[DFT-r2SCAN] amorphous mixed oxide of indium, gallium and zinc in the atomic proportions 1:3:6, Zn atom (bonded to 4 O; 3.68 Å from the defect) at interstitial H (charge -1; as a hydroxyl; nearest metals Zn at 2.6 Å, Zn at 2.6 Å, Zn at 2.6 Å, Ga at 2.6 Å and Zn at 2.8 Å) (remark: not checked against measurements; a learned potential made the glass; it may ionize in a larger cell; metals trap two of the electrons, and in HSE06 such forms are almost never as stable as charge +1; includes a lasting rearrangement of the glass; without the cell's charged background, about 0.2 eV higher per unit of positive charge; with the core hole its sign may differ): Zn 1s binding energy shift in the initial-state approximation, relative to the Zn mean in the pristine film = -0.10 eV, initial-state ΔBE(Zn 1s) vs. the same atom without the defect = 0.02 eV
[PBE0-D3(BJ)//ωB97X-D3(BJ)] oxidative addition of HF to Rh(acac)(CO) to form RhH(acac)F(CO) in the gas phase, acac: acetylacetonate (remark: the same calculation in ωB97M-V missed its lab check on activation energies): activation enthalpy at 298 K relative to the separated reactants on the singlet surface = 13.6 kJ/mol
[optB86b-vdW on r²SCAN geometries] Ru2Al3 (space group #139), vacancy-assisted Fe migration, substituting for Ru, as a complex with a vacant Ru site (remark: not checked against measurements; an upper bound; activation energies built on it missed their lab check): activation energy for migration within the (001) plane = 3.02 eV, upper-bound activation energy for migration in three dimensions = 5.70 eV, E_saddle,max (solute hops) − E_min (solute–vacancy pair) = 2.44 eV
[r²SCAN ΔSCF] amorphous Ga-Zn oxide (Ga:Zn = 1:1), Ga atom (with a share of the trapped electrons; neighbours O at 1.85, 1.85 and 1.94 Å; nearest metal Ga at 2.46 Å; 1.43 Å from the defect) at an O vacancy with one H 2.2 Å away (charge -1; as H on metal; the missing O was bonded to 2 Ga and 2 Zn; the metals nearest to the vacant site are Ga at 1.4 Å, Ga at 1.6 Å, Zn at 2.1 Å, Zn at 2.6 Å and Zn at 2.7 Å) (remark: not checked against measurements; a learned potential made the glass; metals trap two of the electrons; without the cell's charged background, about 0.2 eV higher per unit of positive charge): ΔE_B(Ga 2p) with respect to the pristine-film Ga average = -0.47 eV
[r²SCAN on r²SCAN+rVV10 geometries] a-Al2O3 (7.2 OH/nm²), surface Al atom (bonded to 5 O; 3.6 Å below the adsorbate-free surface's top heavy atom) beside intact adsorbed Ti(OiPr)4, at a coverage of 0.45/nm² (remark: one small patch, and a learned potential made the glass; the surface is metastable, as it has a lower form; a bond of the surface opens): Bader effective charge of aluminum in the ground state = 2.50 e, QTAIM charge of Al in the presence of the core hole, including the hole's charge = 2.98 e
[DFT-PBEsol] amorphous InGaZnO4 with 6.9 OH per nm², band of the Si-N stretch of NH bonded to C and Si (mixed with the rock of SiH2 bonded to N and O; one mode per cell) at the reacting site before the step O-SiH2(NHtBu)* + H2O → O-SiH2(OH)* + tBuNH2 (earlier: SiH2(NHtBu)2 binds at O-H and loses NHtBu as tBuNH2), 1.2 nm² cell (remark: not checked against measurements; one small patch, and a learned potential made the glass): IR intensity per cell with the field normal to the surface = 3.9 km/mol
[binary-encounter-Bethe (BEB) theory on G0W0 levels//ωB97X-D3(BJ)] gaseous ZnH2, name: zinc dihydride (remark: not checked against measurements): electron collisional ionisation rate coefficient in a Maxwellian plasma with kT_e = 2 eV = 1.1e-16 m³/s, electron collisional ionisation rate coefficient in a Maxwellian plasma with kT_e = 3 eV = 9.4e-16 m³/s, electron collisional ionisation rate coefficient in a Maxwellian plasma with kT_e = 5 eV = 6.1e-15 m³/s, electron collisional ionisation rate coefficient in a Maxwellian plasma with kT_e = 10 eV = 3e-14 m³/s
[DD-RSH-CAM] Ga7AlAs8 (space group #216), W-for-Al substitution, alloy with an ordered atomic arrangement: emission FWHM at room temperature for hole capture in charge state 0 = 0.23 eV
[rev-vdW-DF2] Pd_Si in C54-TiSi2(131) (Si/Ti termination, site depth 2.8 Å), shortest axis a, longest axis c: height of Pd relative to the top atomic plane of the clean surface = -2.77 Å, off-center displacement of Pd = 0.09 Å, Pd–Si nearest-neighbour distance = 2.51 Å, Pd–Ti nearest-neighbour distance = 2.67 Å, partial charge on Pd from Bader analysis = -0.93 e, maximum host-atom displacement = 0.17 Å
[HSE06 (partly with r²SCAN force constants) + T-matrix] wurtzite GaN (space group P63mc), interstitial Zn, neutral (remark: not checked against measurements): ν_res, lowest resonant scattering frequency of phonons, sharp or broad, from phase shifts = 3.0 THz
[r²SCAN on r²SCAN+rVV10 geometries] hydroxylated (111) surface of bixbyite-type In2O3 with a bridging OH coverage of 3.4 nm⁻², C atom (in C2H3O2; bonded to 3 H and C) of reacted acetic acid (split into C2H3O2 (on In) and H (on O)), at a coverage of 0.56/nm² (remark: other products may be lower): Bader effective charge of carbon in the ground state = 0.05 e, QTAIM charge of C in the presence of the core hole, including the hole's charge = -1.08 e, increase in the adsorbate's Bader electron population with the core hole (an overestimate of the charge transfer) = 0.14
[r²SCAN+rVV10] one Re adatom on free-standing monolayer h-BN with a Stone-Wales defect (remark: not checked against measurements): energy barrier for penetration through the sheet from above, measured from the landing site = 2.97 eV, penetration barrier from below, relative to the landing site = 2.97 eV
[optB88-vdW//rev-vdW-DF2] reaction Ni(Me-amd)* → Ni* + Me-amd* on Al-terminated Ni2Al3(10-11), Me-amd: N,N'-dimethylacetamidinate (remark: this method puts whole depositions too far uphill): surface reaction energy ΔE, each adsorbate in its own cell = -0.26 eV
[DFT-HSE06] HfZrO4 (space group #7), La-W pair (La_Zr–W_Hf), polar orthorhombic phase, Hf and Zr in alternate (001) planes, charge -2, spin 3/2, about C1 symmetry, nucleus: La with 8 O at 2.21 to 2.83 Å, part of the defect, 3.65 Å from the atom with the most spin (remark: hardly checked against measurements for such a metal; the isotropic part lacks core polarization): smallest-magnitude principal value of the ¹³⁹La hyperfine tensor = -0.06 MHz, intermediate-magnitude principal value of the HFC tensor A(¹³⁹La) = -0.16 MHz, ¹³⁹La A-tensor principal component (largest in magnitude) = -0.84 MHz
[optB88-vdW//rev-vdW-DF2] CH3CH adsorbed on Rh(100) (remark: the same calculation in rev-vdW-DF2 missed its lab check): formation energy with CH4(g) and H2(g) as reference states = 1.12 eV
[PW6B95-D3(BJ)//ωB97X-D3(BJ)] the gas-phase ligand exchange TaH2Cl3 + SiH4 → TaH3Cl2 + SiH3Cl (remark: not checked against measurements): activation enthalpy at 298 K relative to the separated reactants on the singlet surface = 72.7 kJ/mol
[harmonic transition-state theory on rev-vdW-DF2] reaction H2* + Cl* → HCl* + H* on Al/Rh-terminated RhAl(110) precovered with 6.9 Cl per nm², surface cell area 1.01 nm² (remark: this method missed its lab check on clean surfaces' barriers): log10 of the forward rate constant in s⁻¹ at 200 °C, per site at unit coverages = 2.9, log10 of the forward rate constant in s⁻¹ at 300 °C, per site at unit coverages = 4.7, log10 of the forward rate constant in s⁻¹ at 400 °C, per site at unit coverages = 5.9
[DFT-r2SCAN] V_O–N complex near the a-SiO2/β-Ga2O3(-201) interface, 1.0 Å deep, β-Ga2O3 side of interface 1 (remark: one site in one model; the passivant doesn't stay bonded at the defect; includes a wider rearrangement of the stack; the same calculation in HSE06 missed its lab check): (+5/+4) charge transition level above the VBM of β-Ga2O3 = 0.51 eV, (+4/-1) charge transition level above the VBM of β-Ga2O3 = 0.96 eV
[DFT-PBEsol] SH/H-terminated Ge(100)-(2×1) (one of each per dimer, all SH on the same side of the dimer row), band of the bend of SH bonded to Ge (one mode per cell) at the reacting site after the step S-H* + MoO2Cl2 → S-MoO2Cl* + HCl, cell area 1.3 nm² (remark: not checked against measurements; the product may have lower forms): IR intensity per cell with the field normal to the surface = 0.6 km/mol
[r²SCAN+rVV10] non-crystalline TiSi2O6, one HCl molecule, most stable site in a single supercell, center 2.75 Å from the nearest unperturbed host atom, shortest guest–host distance d(H–O) = 1.65 Å (remark: not checked against measurements; a learned potential made the glass; bonds of the glass change; for the intact gas, which may also react with the glass): binding energy of the dissolved species in the host (free gas as zero, negative if bound) = -0.53 eV, zero-point vibrational energy (ZPVE) correction to the solution energy = 0.06 eV
[PBEsol on HSE06 geometries] SiO2/4H-SiC (polar faces, model 4), regular C-C bond with added F (charge +1; 0.2 Å into the 4H-SiC from the interface at the Si face (0001) of 4H-SiC; nearest its centre are C at 1.0 Å, C at 1.6 Å and C at 1.9 Å) in a stack (remark: atoms' shifts narrowly missed their lab check; one small model of the interface; the passivant doesn't stay bonded at the defect; a bond of the stack has broken; the named bond stays whole, and another breaks): defect-induced C 1s BE shift in the initial-state approximation (one atom, 1.0 Å from the defect center) = 1.99 eV, defect-induced C 1s BE shift in the initial-state approximation (one atom, 1.6 Å from the defect center) = 1.00 eV, defect-induced C 1s BE shift in the initial-state approximation (one atom, 1.9 Å from the defect center) = 1.05 eV, defect-induced C 1s BE shift in the initial-state approximation (one atom, 2.2 Å from the defect center) = 0.98 eV, defect-induced Si 2p BE shift in the initial-state approximation (one atom, 2.7 Å from the defect center) = 0.59 eV, defect-induced Si 2p BE shift in the initial-state approximation (one atom, 2.9 Å from the defect center) = 0.58 eV
[ωB97M-V//PBE0-D3(BJ)] gas-phase reaction W(CO)5(NCMe) → W(CO)5 + MeCN, NCMe: acetonitrile (remark: this method missed its lab check): G(products) − G(reactants) at 700 K and 1 bar = 32 kJ/mol
[r²SCAN with half a core hole] amorphous In-Ga-O with In:Ga = 1:5, O atom (neighbours Ga at 1.89 Å (which has 4 O), Ga at 1.95 Å (5 O), In at 2.31 Å (6 O), In at 2.57 Å (6 O)), melt-quench model no. 7, without defects, 1 eV smearing, energy calibration from the experimental ZnO peak position (remark: such values missed their lab check; a learned potential made the glass): O K-edge absorption threshold (taken at a cross-section of 0.25 Mb) = 532.23 eV, center of gravity of the O K-edge absorption from 528 to 548 eV = 538.86 eV, 1st peak energy in O K-XANES (of 3 peaks) = 533.8 eV, hν at the 2nd of 3 O K-edge absorption maxima = 540.4 eV, energy position of peak 3 of 3 in the O K-edge absorption spectrum = 544.7 eV
[DFT-PBEsol] Fe_4 cluster on monolayer MoSe2, most stable structure located, not reacted with the substrate (remark: the same calculation in r2SCAN+rVV10 missed its lab check; rests on an intact structure that is metastable against reacting with the surface): E_b/n relative to isolated adatoms (positive = attractive) = 0.93 eV, ΔE for detaching one adatom to infinite separation on the surface = 1.95 eV, energy per atom relative to the bulk metal = 2.32 eV, cohesive energy per atom of the adsorbed cluster, including its bonding to the surface, vs. free atoms (positive = bound) = 3.33 eV, energy to split into supported clusters of 2 and 2 atoms = 3.18 eV
[PBE0-D3(BJ) on r²SCAN+rVV10 geometries] non-crystalline Sc2O3, one triplet O2 molecule, most stable site in a single supercell, center 1.09 Å from the nearest unperturbed host atom, shortest guest–host distance d(O–Sc) = 2.15 Å (remark: not checked against measurements; a learned potential made the glass; bonds of the glass change; the search can miss sites where the gas takes an electron or reacts; the gas is partly an ion, which semilocal DFT favours; some of the gas's spin passes to the glass): binding energy of the dissolved species in the host (free gas as zero, negative if bound) = 2.15 eV
[CCSD(T)//ωB97X-D3(BJ)] electron-induced heterolytic cleavage ReOF4 → ReOF3⁺ + F⁻ in the gas phase (remark: not checked against measurements; some of this molecule's thresholds have a large triples correction): thermochemical onset at 0 K = 11.02 eV
[r²SCAN+rVV10] Fe_4 cluster on monolayer MoTe2, most stable isomer not lying flat on the surface: shortest Fe-Fe bond length in the cluster = 2.27 Å, shortest interatomic distance to Te in the surface = 2.53 Å, overall charge state of the cluster from Bader charge analysis = 0.59 e, net spin magnetization of the cluster by Hirshfeld partitioning = 11.7 μ_B, cluster–substrate binding energy excluding the relaxation of the detached cluster (positive = bound) = 2.43 eV
[HISS] interstitial O defect in the near-interface region of an amorphous SiO2/monolayer MoS2 stack, 7.8 Å into the amorphous SiO2 from interface 2, bonded to 1 O + 1 Si at charge 0, bonded to 2 Si at charge -2, Fermi level at the VBM of monolayer MoS2, against O2 molecules (remark: one site in one model; not checked against measurements): defect formation energy E_f for q = 0 = 1.52 eV, defect formation energy E_f for q = -1 = 3.04 eV, defect formation energy E_f for q = -2 = 3.84 eV
[DFT-r2SCAN] amorphous mixed oxide of indium, gallium and zinc in the atomic proportions 5:1:3, Zn atom (bonded to 4 O; 3.16 Å from the defect) at an O vacancy with one H 3.0 Å away (charge -1; as H on metal; the missing O was bonded to 1 Ga and 2 Zn; the metals nearest to the vacant site are Ga at 1.6 Å, Zn at 1.7 Å, Zn at 2.0 Å, Zn at 3.0 Å and Zn at 3.2 Å) (remark: such values missed their lab check; a learned potential made the glass; it may ionize in a larger cell; metals trap two of the electrons, and in HSE06 such forms are almost never as stable as charge +1): C_Q(⁶⁷Zn) = 26.7 MHz, EFG asymmetry parameter η = 0.46
[DFT-r2SCAN] TaSi2 (space group #180), freestanding (0001) thin film (t = 1.09 nm), 5-layer slab (remark: not checked against measurements): excess energy with respect to bulk at 0 K = 0.413 eV per atom, effective surface energy γ_eff at 0 K (excess energy per nominal area) = 2.51 J m⁻²
[r²SCAN+rVV10//rev-vdW-DF2] the reaction AlH3(N(CH3)3)* → AlH3* + N(CH3)3* on Al/Ni-terminated NiAl(110) precovered with 3.2 PF3 per nm², 0.94 nm² cell (remark: the same calculation in rev-vdW-DF2 missed its lab check on clean surfaces' barriers; no saddle was found on the path): maximum energy along the proposed reaction path, relative to the adsorbed reactant = 1.11 eV, E_max of the proposed path vs. gas-phase reactant = -1.35 eV
[PBEsol on HSE06 geometries] monoclinic Ga2O3, Ca-vacancy pair (Ca_Ga–V_O), charge 0, spin 1/2, on the O site with 3 Ga at a mean 1.91 Å and the Ga site with 6 O at a mean 2.00 Å, about C1 symmetry, nucleus: O with 3 Ga at 1.86 to 1.92 Å, 3.5 Å from the atom with the most spin (remark: this charge is never the stable one): a_iso(¹⁷O) = -20.9 MHz, ¹⁷O anisotropic HFCC A_aniso (A∥ = A_iso + 2A_aniso) = -1.68 MHz, ¹⁷O quadrupolar coupling constant C_Q = 6.96 MHz, Voronoi atomic spin population ρ = 0.019 electrons